DFT results

Formula; Case; Method; Remark; Segregation energy from a substitutional site in bulk MoSi2 (negative if bound) (most stable site) [eV]
S_Mo at the (103)[010] symmetric tilt grain boundary in C11b MoSi2; areal solute density 1/0.99 nm⁻²; DFT-r2SCAN; not checked against measurements; -1.17